RbZn₂BO₃Cl₂ (No. 155) was studied in PBEsol, where its minimum optical phonon frequency ω_min at the Γ point (imaginary modes negative) equals 39.05 cm⁻¹, its average electronic part of the relative permittivity equals 2.539, its direction-averaged n(0) equals 1.593 and its birefringence (ne − no) equals -0.008.

CaMg3Ta2N6 (P1) was studied in r2SCAN, where its minimum optical phonon frequency ω_min at the Γ point (imaginary modes negative) equals 135.5 cm⁻¹, its average electronic part of the relative permittivity equals 4.935 and its direction-averaged n(0) equals 2.221.

Mg₂Sc₂Cu (No. 139) was studied in HSE03, where its minimum optical phonon frequency ω_min at the Γ point (imaginary modes negative) equals 118.5 cm⁻¹.

Within PBEsol, MgZn4S3Te2 (Imm2) is found to have a minimum optical phonon frequency ω_min at the Γ point (imaginary modes negative) of 38.34 cm⁻¹.

Na₂GeMoN₄ (No. 82) was studied in PET-OMat-S+D3(BJ) (machine-learned potential), where its minimum optical phonon frequency ω_min at the Γ point (imaginary modes negative) equals 144.8 cm⁻¹.

β-gallium selenide (No. 194) (biaxially strained by +2% in the (101̄0) plane) was studied in PBEsol+D3(BJ), where its minimum optical phonon frequency ω_min at the Γ point (imaginary modes negative) equals 19.20 cm⁻¹.

Within SevenNet-l3i5 (machine-learned potential), ordered Mg₀.₂₅Hg₀.₇₅S₀.₅Te₀.₅ (No. 6) (biaxially strained by -0.8% in the (001) plane) is found to have a minimum optical phonon frequency ω_min at the Γ point (imaginary modes negative) of 12.42 cm⁻¹.

BaSb₂O₄ (No. 166) was studied in SevenNet-0+D3(BJ) (machine-learned potential), where its minimum optical phonon frequency ω_min at the Γ point (imaginary modes negative) equals 51.72 cm⁻¹.

Within PBEsol, Ta₄TiC₂N₃ (No. 156) is found to have a minimum optical phonon frequency ω_min at the Γ point (imaginary modes negative) of 65.77 cm⁻¹.

Within PET-OMat-S (machine-learned potential), ordered PbGeS₀.₅Te₁.₅ (No. 160) (+3.6% equibiaxial strain in (0001), other strain components zero) is found to have a minimum optical phonon frequency ω_min at the Γ point (imaginary modes negative) of 10.88 cm⁻¹.

Within PBEsol, GaAlNP (No. 156) (ε_[0001] = +1.5%, uniaxial) is found to have a minimum optical phonon frequency ω_min at the Γ point (imaginary modes negative) of 111.6 cm⁻¹.

Within r2SCAN+D3(BJ), BeAg₂TiSe₄ (No. 121) is found to have a minimum optical phonon frequency ω_min at the Γ point (imaginary modes negative) of 42.69 cm⁻¹.

Within SevenNet-l3i5 (machine-learned potential), BaMoBiO₆ (No. 149) is found to have a minimum optical phonon frequency ω_min at the Γ point (imaginary modes negative) of 33.54 cm⁻¹.

Y2SbO2 (I4/mmm) (on the lattice of Y2BiO2) was studied in r2SCAN, where its minimum optical phonon frequency ω_min at the Γ point (imaginary modes negative) equals 58.27 cm⁻¹.

TiPtS₃Te (No. 156) was studied in rVV10, where its minimum optical phonon frequency ω_min at the Γ point (imaginary modes negative) equals 33.09 cm⁻¹.

Nb₅Pt (No. 65) was studied in PET-OMat-S (machine-learned potential), where its minimum optical phonon frequency ω_min at the Γ point (imaginary modes negative) equals 91.62 cm⁻¹.